r2SCAN+rVV10 gives the (001) VMoO5 surface [#85] (top layer O, then V and 4 O) a vertical relaxation of surface oxygen (negative towards the centre of the slab) of 0.07 angstrom.
r²SCAN gives the (100) Heusler Ni2NbGa surface (top layer a half layer of Ni, then NbGa) a vertical relaxation of surface nickel (negative towards the centre of the slab) of -0.27 angstrom.
r²SCAN predicts that the (10-10) Y9Al3O2 surface [#164] (top layer a half layer of Y, then YAlO, 2 Y and YAl) has a vertical relaxation of surface yttrium (negative towards the centre of the slab) of -0.04 angstrom.
r²SCAN predicts that the (010) BaPbSi2O6 surface [#63] (top layer Ba, then 4 O) has a vertical relaxation of surface barium (negative towards the centre of the slab) of -0.47 angstrom.